DFT results

* threefold-coordinated Ge atom bonded to two Ge and one O, close to the GeO2/Ge(001) interface, 0.9 Å into the Ge from interface 1, total charge 0, reaction: Ge-H + H′2 → Ge-H′ + HH′: r²SCAN (remark: one path at one site in one model; an end point may not be fully relaxed; the path dips below its end; not checked against measurements) E_final − [E(isolated neutral passivated site) + E(H2, gas)] 0.17 eV
* 2Ga+1Al-backed N dangling-bond trap near Si3N4 on polar-face Al0.25Ga0.75N, 1.0 Å into the Al0.25Ga0.75N from interface 2, the N face, (000-1), of Al0.25Ga0.75N against Si3N4, total charge 0, reaction: N-H + H′2 → N-H′ + HH′: HISS (remark: one path at one site in one model; an end point may not be fully relaxed; the path dips below its end; not checked against measurements) E_final − [E(isolated neutral passivated site) + E(H2, gas)] 0.81 eV
* threefold-coordinated N with a dangling bond (bonded to three Ga) near Si3N4/GaN interfaces on polar GaN faces, 0.8 Å into the GaN from interface 2, the N face, (000-1), of GaN against Si3N4, total charge 0, reaction: N-H + H′2 → N-H′ + HH′: r²SCAN (remark: one path at one site in one model; an end point may not be fully relaxed; not checked against measurements) E_final − [E(isolated neutral passivated site) + E(H2, gas)] 0.37 eV